Task: estimate the r2SCAN+rVV10 result for a surface Al atom (bonded to 3 N; 1.8 Å below the adsorbate-free surface's top heavy atom; one of 2 alike) beside intact adsorbed aniline on (0001) surface of AlN with three fluorine atoms for every four outermost aluminum atoms (adsorption density 1.00 nm⁻²) (remark: the slab has an unscreened polarization field; a bond of the surface opens).
Answer: Al-N bond length (min) 1.85 Å and longest Al–N bond length 1.87 Å